formula & space group & case & functional & result \\
\hline
InGaZnO4 & P2/m, monoclinic & complex of substitutional Li on the Zn site and H in an interstitial position, atomically ordered alloy & PBE0 & binding energy ((Li_Zn–H_i)^1+ from Li_Zn^0 + H_i^1+, isolated defects minus complex) 0.45 eV; binding energy ((Li_Zn–H_i)^0 from Li_Zn^1- + H_i^1+, isolated defects minus complex) 0.91 eV \\
α-Al2O3 & R-3c, rhombohedral & complex of substitutional Ge on the Al site and substitutional La on the Al site & r2SCAN & binding energy ((Ge_Al–La_Al)^3+ from Ge_Al^1+ + La_Al^2+, isolated defects minus complex) -0.41 eV; binding energy ((Ge_Al–La_Al)^2+ from Ge_Al^1+ + La_Al^1+, isolated defects minus complex) -0.06 eV; binding energy ((Ge_Al–La_Al)^1+ from Ge_Al^1+ + La_Al^0, isolated defects minus complex) 0.34 eV; binding energy ((Ge_Al–La_Al)^1- from Ge_Al^1- + La_Al^0, isolated defects minus complex) 0.30 eV \\
HfO2 & Pca2_1, orthorhombic & complex of substitutional Si on the Hf site and substitutional Si on the Hf site & HSE06 & binding energy ((Si_Hf–Si_Hf)^1+ from Si_Hf^0 + Si_Hf^1+, isolated defects minus complex) 1.07 eV; binding energy ((Si_Hf–Si_Hf)^0 from Si_Hf^0 + Si_Hf^0, isolated defects minus complex) 0.94 eV; binding energy ((Si_Hf–Si_Hf)^2- from Si_Hf^1- + Si_Hf^1-, isolated defects minus complex) 1.81 eV \\
cubic diamond (C) & - & complex of H in an interstitial position and H in an interstitial position & HSE06 & binding energy ((H_i–H_i)^0 from H_i^0 + H_i^0, isolated defects minus complex) 2.59 eV \\